Simulation summary

Calculations on AlN (aluminum nitride) (biaxial ε∥ = -0.5%, (10-10) plane) with DFT (PBE) yield a harmonic mean of the directional hole effective masses of 0.663 mₑ, an E(ε) − E(0) of 0.696 meV per atom and an average of the two in-plane principal stresses (tension taken as positive) of -1.993 GPa.
With rVV10, we obtain for ordered SnS0.5Te0.25Se0.25 in No. 6 (biaxial ε∥ = -1.2%, (001) plane) a harmonic mean of the directional hole effective masses of 0.560 mₑ, an E(ε) − E(0) of 1.869 meV per atom and an average of the two in-plane principal stresses (tension taken as positive) of -0.885 GPa.
With DFT (LDA), we obtain for RbPbI2Br in No. 47 (at a pressure of 8 GPa) (remark: doubtful: the gap is so narrow that the bands may be inverted) a harmonic mean of the directional hole effective masses of 0.168 mₑ.
With DFT (PBEsol), we obtain for Sr2TiSnO6 in No. 38 (using the Ba2TiSnO6 cell parameters) a harmonic mean of the directional hole effective masses of 1.197 mₑ.